formula	space group	case	method	remark	result
Al$_{2}$Ga$_{2}$As$_{3}$Sb	C2	-	GFN1-xTB (tight binding)	without LO-TO splitting	ω$_{max}$(Γ) 339 cm-1
SrMg$_{3}$	Fm$\bar{3}$m	-	vdW-DF-cx	-	mean atomic volume 27.7 Å³ per atom
Sc2AsTe	P63/mmc	-3% biaxial strain in the (0001) plane	optB88-vdW	-	mean atomic volume 22.3 Å³ per atom
Rh$_{2}$MoW	Pmm2	-	PBEsol	-	compression modulus 308 GPa
V$_{2}$MgS$_{6}$	C2/m	(001) biaxial strain, ε = -1.5%	LDA	-	theoretical E$_{g}$ (direct) 0.752 eV
Hg$_{3}$Cd$_{2}$S$_{2}$Te$_{3}$	R3m	-	PET-OMAD-S+D3(BJ) (machine-learned potential)	-	compression modulus 50 GPa
SnCuBaGe$_{2}$	I4mm	-	PBEsol	-	phonon-limited in-plane resistivity ρ$_{ab}$ at 300 K 11.01 μΩ cm; phonon-limited resistivity along the c axis at 300 K 59.00 μΩ cm; e-ph coupling constant 0.328; electron mean free path at 300 K 12.06 nm
Ta$_{2}$LiNaS$_{4}$	P$\bar{3}$m1	-	TPSS	-	E$_{form}$ -1.26 eV per atom
KCuGaBO4	I-4	-	PBEsol	doubtful	hole effective mass (harmonic mean over directions) 6.819 m₀
PdNb	Pmma	constrained to the VPd lattice	rev-vdW-DF2	-	near-Fermi-level density of states (DOS, window half-width ≈ 0.2 eV) 0.785 states/eV per atom; average electron speed at the Fermi level 4.422 10⁵ m/s
MgZnO2	P3m1	+1.5% uniaxial strain along [0001]	MACE-MPA-0 (machine-learned potential)	-	E(ε) − E(0) 1.066 meV atom⁻¹; uniaxial stress (+ tensile, − compressive) 1.895 GPa
AgHfSi	P$\bar{6}$m2	-	PBEsol	-	E$_{form}$ -0.33 eV per atom
Zn$_{2}$Mg$_{3}$Ag	Amm2	-	LDA	-	mean atomic volume 16.5 Å³ per atom
RbYIn2Cl6	R3	-	SevenNet-0 (machine-learned potential)	-	E$_{form}$ -1.75 eV per atom
Cu$_{3}$KO$_{2}$	P$\bar{3}$m1	-	r²SCAN	-	mean atomic volume 18.2 Å³ per atom
MnFeTe2	P-4m2	-	vdW-DF-cx	-	mean atomic volume 20.9 Å³ per atom
Ga$_{2}$AlNAs$_{2}$	Imm2	+1.5% uniaxial strain parallel to [100]	r²SCAN	-	mean atomic volume 18.2 Å³ per atom
SnGa$_{6}$ZnN$_{8}$	P$\bar{4}$2m	-	r²SCAN	-	lowest ω$_{opt}$(Γ) (< 0 if imaginary) 127.8 cm-1; mean κ$_{lat}$ (T = 300 K) 67.21 W m-1 K-1; κ$_{ph}$(300 K) perpendicular to the c axis 69.46 W m-1 K-1; lattice thermal conductivity in the c direction at 300 K 62.71 W m-1 K-1; direction-averaged lattice contribution to the thermal conductivity at 300 K with every element isotopically pure 73.23 W m-1 K-1
Pt3Al	Pm-3m	-	vdW-DF2	without LO-TO splitting	ω$_{max}$(Γ) 177 cm-1
RbCdP	P-6m2	-	v2-sregTM	doubtful: the gap is so narrow that the bands may be inverted	average electron effective mass 0.06 m₀
MoRu	Pmmn	-	PBEsol	without LO-TO splitting	ω$_{max}$(Γ) 234 cm-1
NbWSSe3	P3m1	at 4 GPa	rev-vdW-DF2	-	mean atomic volume 19.4 Å³ per atom
RbCsN$_{3}$I	P42$_{1}$2	-	r²SCAN	-	calculated density 3.729 g/cm^3; mean nearest-neighbour distance 2.300 Å; lattice constant a 6.437 Å; c-axis length 8.325 Å; mean interatomic distance between rubidium and its 4 nearest neighbouring atoms 3.168 Å; mean interatomic distance between cesium and its 4 nearest neighbouring atoms 3.239 Å
LaSrAsS	R3m	+3.6% [11$\bar{2}$0]/[0001] shear strain	PBEsol	doubtful	total (electronic + ionic) dielectric constant 23.6